Calculated properties

- Mo3NiB3 [Cmcm], Nb substituting for Mo (15-fold site), 1 in 18: r²SCAN+rVV10 substitution energy -0.67 eV
- La2Zn3Ga4Sn [C222], Al substituting for Ga (site 2 of 3), 1 in 12: r2SCAN substitution energy 0.18 eV
- CdZn₇Te₈ [Cm], Al atom occupying a Zn lattice site (site 6 of 7), substitution level 1/21: optPBE-vdW (remark: doubtful: it includes the strain energy of another functional's geometry) substitution energy 0.85 eV
- CaMn₂SnO₆ [R3], In atom occupying a Sn lattice site, substitution level 1/4: HSE06 (remark: doubtful: it includes the strain energy of another functional's geometry) substitution energy 1.38 eV
- tetragonal Nb₄N₃, F atom occupying a N lattice site (site 1 of 2), substitution level 1/15: r2SCAN substitution energy 0.60 eV
- RbKAuSb [P2₁/m], Ca atom occupying a Rb lattice site, substitution level 1/8: r²SCAN+D3(BJ) (remark: doubtful) substitution energy 0.56 eV
- Mg2PdO4 [Cmmm], Ir substituting for Pd, 1 in 4: SevenNet-l3i5 (machine-learned potential) substitution energy -0.92 eV
- beta-PbO [Pbcm], Hf substituting for Pb, 1 in 16: r²SCAN+rVV10 (remark: doubtful) substitution energy -2.51 eV
- LaRu2AlO6 [Pmn21], Hf substituting for La, 1 in 4: N12 (remark: doubtful: it includes the strain energy of another functional's geometry) substitution energy -0.55 eV
- Ga₄Al₂AsSb₅ [P3m1], Te atom occupying a Sb lattice site (site 3 of 5), substitution level 1/20: HSE06 (remark: doubtful: it includes the strain energy of another functional's geometry) substitution energy 0.46 eV
- Sr₃TaAl₂O₉ [P3̄m1], Hf atom occupying a Sr lattice site (site 2 of 2), substitution level 1/9: PET-MAD-S 1.6 (machine-learned potential) substitution energy -4.17 eV
- Hf₄In₂BN [P3̄m1], Zn atom occupying an In lattice site, substitution level 1/8: PBEsol substitution energy 0.73 eV